r²SCAN run on CoIrSb₂Zr₂ (Pm) finished: electron density of states mass = 2.7 m_e, effective density of conduction states at 300 K = 1.1e+20 per cm³, distance to the next conduction band = 0.23 eV, hole mass = 1.0 m_e, hole density of states mass = 1.8 m_e, effective density of valence states at 300 K = 5.8e+19 per cm³
r2SCAN+rVV10 run on AlBa₂ScTe₅ (Cmc2₁) finished: electron density of states mass = 0.68 m_e, effective density of conduction states at 300 K = 1.4e+19 per cm³, distance to the next conduction band = 0.17 eV, hole mass = 0.88 m_e, hole density of states mass = 1.1 m_e, effective density of valence states at 300 K = 2.9e+19 per cm³
r2SCAN+rVV10 run on S₃SeSi₂ (Cm) finished: electron density of states mass = 1.5 m_e, effective density of conduction states at 300 K = 4.7e+19 per cm³, distance to the next conduction band = 1.06 eV, hole mass = 1.8 m_e, hole density of states mass = 3.2 m_e, effective density of valence states at 300 K = 1.4e+20 per cm³
r²SCAN run on K2VO2F3 (Pnma) finished: electron density of states mass = 11 m_e, effective density of conduction states at 300 K = 9.6e+20 per cm³, distance to the next conduction band = 0.00 eV, hole mass = 5.1 m_e, hole density of states mass = 7.5 m_e, effective density of valence states at 300 K = 5.1e+20 per cm³
r2SCAN+rVV10 run on RbS₅Sr₂U (Immm) finished: electron density of states mass = 6.2 m_e, effective density of conduction states at 300 K = 3.9e+20 per cm³, distance to the next conduction band of its spin = 0.03 eV, hole density of states mass = 23 m_e, effective density of valence states at 300 K = 2.8e+21 per cm³, distance to the next valence band of its spin = 0.04 eV
r2SCAN+U run on Cr₂NbO₉Sr₃ (P3̄m1) finished: electron density of states mass = 8.0 m_e, effective density of conduction states at 300 K = 5.7e+20 per cm³, distance to the next conduction band of its spin = 2.16 eV, hole mass = 5.9 m_e, hole density of states mass = 5.4 m_e, effective density of valence states at 300 K = 3.2e+20 per cm³
r²SCAN run on CoGaSe3 (Pnma) finished: electron density of states mass = 2.4 m_e, effective density of conduction states at 300 K = 9.3e+19 per cm³, distance to the next conduction band = 0.00 eV, hole mass = 2.8 m_e, hole density of states mass = 6.3 m_e, effective density of valence states at 300 K = 4e+20 per cm³
r2SCAN+rVV10 run on F₂OSi (P2₁) finished: electron density of states mass = 0.58 m_e, effective density of conduction states at 300 K = 1.1e+19 per cm³, distance to the next conduction band = 2.14 eV, hole mass = 20 m_e, hole density of states mass = 22 m_e, effective density of valence states at 300 K = 2.6e+21 per cm³
r²SCAN run on Eu₂GeS₄ (P2₁) finished: electron density of states mass = 0.54 m_e, effective density of conduction states at 300 K = 1e+19 per cm³, distance to the next conduction band of its spin = 0.12 eV, distance to the conduction bottom of the other spin = 0.26 eV, hole density of states mass = 33 m_e, effective density of valence states at 300 K = 4.8e+21 per cm³
r²SCAN run on Al₂SSe₃Zn (P1) finished: electron density of states mass = 0.26 m_e, effective density of conduction states at 300 K = 3.3e+18 per cm³, distance to the next conduction band = 0.27 eV, hole mass = 1.2 m_e, hole density of states mass = 2.8 m_e, effective density of valence states at 300 K = 1.2e+20 per cm³
r2SCAN+rVV10 run on hexabromodisilane (C2/m) finished: electron density of states mass = 1.7 m_e, effective density of conduction states at 300 K = 5.6e+19 per cm³, distance to the next conduction band = 0.38 eV, hole mass = 3.1 m_e, hole density of states mass = 8.5 m_e, effective density of valence states at 300 K = 6.2e+20 per cm³
r2SCAN+U run on BaF₇VZn (P2₁/c) finished: electron density of states mass = 16 m_e, effective density of conduction states at 300 K = 1.6e+21 per cm³, distance to the next conduction band of its spin = 0.00 eV, distance to the conduction bottom of the other spin = 1.24 eV, hole density of states mass = 18 m_e, effective density of valence states at 300 K = 1.9e+21 per cm³
r2SCAN+rVV10 run on Cs₂FeTe₂ (Ibam) finished: electron density of states mass = 9.0 m_e, effective density of conduction states at 300 K = 6.8e+20 per cm³, distance to the next conduction band of its spin = 0.00 eV, hole mass = 30 m_e, hole density of states mass = 10 m_e, effective density of valence states at 300 K = 8.3e+20 per cm³
r2SCAN+U run on CCrLiO₇S (P2₁) finished: electron density of states mass = 7.0 m_e, effective density of conduction states at 300 K = 4.7e+20 per cm³, distance to the next conduction band of its spin = 0.48 eV, hole mass = 11 m_e, hole density of states mass = 11 m_e, effective density of valence states at 300 K = 9.2e+20 per cm³
r²SCAN run on Ag₅B₂F₁₂ (P1̄) finished: electron density of states mass = 19 m_e, effective density of conduction states at 300 K = 2.1e+21 per cm³, distance to the next conduction band of its spin = 1.62 eV, hole mass = 15 m_e, hole density of states mass = 9.8 m_e, effective density of valence states at 300 K = 7.7e+20 per cm³
r²SCAN run on BeCsF₄Rb (P2₁/m) finished: electron density of states mass = 0.52 m_e, effective density of conduction states at 300 K = 9.4e+18 per cm³, distance to the next conduction band = 1.33 eV, hole mass = 9.7 m_e, hole density of states mass = 11 m_e, effective density of valence states at 300 K = 8.6e+20 per cm³